{"compound": "Mo3Ru6Co", "space_group": "P3m1", "system": "Cr substituting for Mo (site 1 of 3), 11.1% Cr", "method": "r2SCAN", "average DOS within approximately ±0.4 eV of the Fermi level [states/eV per atom]": 0.936, "spin polarisation in the vicinity of the Fermi level [%]": -5.84, "total spin moment per cell [Bohr magnetons]": 7.422, "max. atomic spin moment ms [Bohr magnetons]": 2.259}
{"compound": "gallium germanium telluride", "system": "2D sheet", "method": "PBE", "ionisation energy [eV]": 5.0}
{"compound": "Sc2Ge2S5", "space_group": "P-3m1", "method": "PET-MAD-S 1.6 (machine-learned potential)", "remark": "doubtful: it includes the strain energy of another functional's geometry", "E_form [eV per atom]": -1.3}
{"compound": "Ba2ZrTiO6", "space_group": "Pmm2", "system": "V substituting for Ti, 1 in 4", "method": "PBEsol", "total spin moment per cell [Bohr magnetons]": 1, "max. atomic spin moment ms [Bohr magnetons]": 0.659}
{"compound": "BeSnAs2", "space_group": "R3m", "system": "(11-20) slab, slab thickness = 8.0 Å", "method": "HSE06", "calculated minimum direct band gap [eV]": 1.055}
{"compound": "YFe2B2", "space_group": "I4/mmm", "system": "(100) surface, 3.6 Å film", "method": "vdW-DF-cx", "total magnetic moment per atom [μ_B/atom]": 0.7}
{"compound": "Ge3Si3N8", "space_group": "P-6", "system": "Bi-on-Ge substitution, 1 in every 6 substituted", "method": "revPBE", "remark": "doubtful: it includes the strain energy of another functional's geometry", "substitution energy [eV]": 5.0}
{"compound": "Hf3ZrSe8", "space_group": "C2/m", "system": "2D sheet, 2L", "method": "PBE+D3(BJ)", "calculated minimum direct band gap [eV]": 0.364}
{"compound": "ZrTaC2", "space_group": "R-3m", "method": "PBEsol", "average DOS within approximately ±0.2 eV of the Fermi level [states/eV per atom]": 0.282, "average electron speed at the Fermi level [10⁵ m/s]": 7.272}
{"compound": "zinc-blende GaAs", "space_group": "F-43m", "system": "(110) surface, 18.1 Å film", "method": "RPBE", "conduction band minimum below the vacuum level [eV]": 3.9, "observed": "electron affinity 4.07 eV (single crystal, (110) face, photoelectric threshold minus gap)"}
{"compound": "Ag2CdNI", "space_group": "P4/mmm", "method": "PET-OMAD-S (machine-learned potential)", "average volume per atom [A^3/atom]": 19}
{"compound": "Ga2AlAs2Sb", "space_group": "I-4m2", "system": "(100) slab, slab thickness = 6.3 Å", "method": "MS2", "conduction band minimum below the vacuum level [eV]": 4.8}
{"compound": "PdPb2", "space_group": "I4/mcm", "system": "(101) slab, slab thickness = 9.1 Å", "method": "r2SCAN", "work function Φ [eV]": 4.0}
{"compound": "wurtzite aluminum nitride", "system": "(10-10) slab, slab thickness = 10.8 Å", "method": "PET-OMAD-S (machine-learned potential)", "E_surf [J m⁻²]": 2.3}
{"compound": "MgSn2Pb2Se3Te2", "space_group": "Cm", "method": "PBE", "directional harmonic mean hole mass ⟨1/mh*⟩⁻¹ [m₀]": 0.145}
{"compound": "NiTi", "space_group": "P2_1/m", "system": "Ag-on-Ni substitution, doped with 25% silver and biaxially strained by -1.5% in the (010) plane", "method": "PBE", "unit-cell edge length a [angstrom]": 2.883, "lattice constant b [angstrom]": 4.319, "c [angstrom]": 4.849, "mean distance between the dopant and its 11 nearest neighbours [angstrom]": 2.703, "ΔV_atom/V_atom [%]": 5.721}
{"compound": "PTeAsSe2", "space_group": "Cm", "system": "sheet, 2 layers", "method": "HSE06@PBE", "calculated band gap [eV]": 0.6}
{"compound": "InGaPSb", "space_group": "Pmm2", "system": "neutral In-on-P antisite, 32-atom cell, from the pure elements", "method": "PBEsol", "formation energy [eV]": 1.4}
{"compound": "Ge13Si3", "space_group": "Cm", "method": "GFN1-xTB (tight binding)", "calculated energy gap between occupied and unoccupied states [eV]": 0.084}
{"compound": "Sb2SeTe2", "space_group": "R3m", "system": "sheet, 2 layers", "method": "PBE+D3(BJ)+SOC", "remark": "doubtful", "conduction band minimum below the vacuum level [eV]": 5.2}
{"compound": "GaAlAs2", "space_group": "P3m1", "system": "Zn-on-Ga substitution (site 2 of 3), 1 in every 9 substituted", "method": "PBEsol", "substitution energy [eV]": 0.8}
{"compound": "Pd2In3", "space_group": "P-3m1", "system": "(10-10) slab, slab thickness = 12.0 Å", "method": "LDA", "average DOS within approximately ±0.2 eV of the Fermi level [states/eV per atom]": 0.393}
{"compound": "W4S3Se5", "space_group": "P3m1", "system": "neutral W vacancy (site 2 of 4), 36-atom cell, from the pure elements", "method": "PBE+D3(BJ)", "formation energy [eV]": 5.3}
{"compound": "Cu2STe", "space_group": "P4mm", "system": "2D sheet, 1-layer slab", "method": "PBE+D3(BJ)", "remark": "doubtful", "work function Φ [eV]": 6.1}
{"compound": "SnGe2Si7", "space_group": "Cm", "system": "neutral missing Ge atom (next to 4 Si), vs. pure elements, 30 atoms/cell", "method": "PBEsol", "remark": "doubtful: it includes the strain energy of another functional's geometry", "formation energy [eV]": 3.2}
{"compound": "CuPt-ordered InGaP2", "space_group": "R3m", "system": "(11-20) surface, 6.1 Å film", "method": "PBE", "ionisation energy [eV]": 5.3}
{"compound": "HgCdS2", "space_group": "Cm", "method": "B3LYP", "calculated widest band gap in the vicinity of the Fermi level [eV]": 1.590, "calculated energy gap between occupied and unoccupied states [eV]": 1.590}
{"compound": "Heusler NbRu2Al", "system": "(110) slab, slab thickness = 8.7 Å", "method": "SevenNet-l3i5 (machine-learned potential)", "E_surf [J m⁻²]": 2.3}
{"compound": "theta-Al2Cu", "space_group": "I4/mcm", "system": "(100) surface, 15.2 Å film", "method": "EAM (force field)", "E_surf [J m⁻²]": 1.3}
{"compound": "1T-PtSSe", "system": "2D sheet, 2L", "method": "LDA", "remark": "doubtful", "conduction band minimum below the vacuum level [eV]": 5.6}
{"compound": "InGaAl2O6", "space_group": "Cm", "method": "LDA", "density ρ [g/cm³]": 5.495, "average nearest-neighbor distance [angstrom]": 1.869, "unit-cell edge length a [angstrom]": 11.37, "lattice constant b [angstrom]": 2.985, "c [angstrom]": 6.177, "lattice parameter β (conventional cell) [°]": 105.2}
{"compound": "Na2Ti2Sb2O", "space_group": "I4/mmm", "system": "neutral missing Na atom, vs. pure elements, 35 atoms/cell", "method": "PBE", "remark": "doubtful: it includes the strain energy of another functional's geometry", "formation energy [eV]": 0.7}